1. bismuth-doped HfO₂, monoclinic P21/c polymorph, 12.5% cation-site substitution, 3.12% of O sites vacant as compensation, fully relaxed, single Hf₂₈Bi₄O₆₂ SQS: LDA (remark: not checked against measurements) average high-frequency dielectric constant ε∞ 5.15
2. tetragonal (P42/nmc) ZrO2 with Ti on 6.25% of the cation sites, clamped to the polar phase's (111) plane at -2% biaxial strain, in its own lowest orientation, one quasi-random Zr30Ti2O64 cell: GGA-PBEsol (remark: not checked against measurements) average high-frequency dielectric constant ε∞ 5.60
3. tetragonal (P42/nmc) ZrO2 with Y on 6.25% of the cation sites and compensating vacancies on 1.56% of the O sites, clamped to the polar phase's (001) plane at -3% biaxial strain, in its own lowest orientation, one quasi-random Zr30Y2O63 cell: GGA-PBEsol (remark: not checked against measurements) average high-frequency dielectric constant ε∞ 5.50
4. Tm-doped, O-deficient tetragonal ZrO₂ (P42/nmc) with Tm on 18.8% of cation sites and compensating vacancies on 4.69% of O sites, fully relaxed, single Zr₂₆Tm₆O₆₁ SQS: LDA (remark: not checked against measurements; the tetragonal cell is distorted, and is tetragonal only on average; nearer to cubic than to tetragonal) average high-frequency dielectric constant ε∞ 5.32